DFT results

1. ZnInGaO4 (indium gallium zinc oxide) in No. 160, sodium-on-indium substitution, ordered model, charge -2, no free-carrier scattering, averaged over directions: HSE06 (partly with r²SCAN force constants) + T-matrix and Boltzmann transport (remark: the same calculation in r2SCAN missed its lab check on dopants that give free carriers; the defect's scattering is probably a little low; the change in the bonds probably reaches beyond the atoms calculated; the real, disordered material conducts heat much less well) defect concentration for a 10% reduction in lattice thermal conductivity at 300 K 5.9e+19 cm^-3, defect concentration for a 50% reduction in lattice thermal conductivity at 300 K 9.1e+20 cm^-3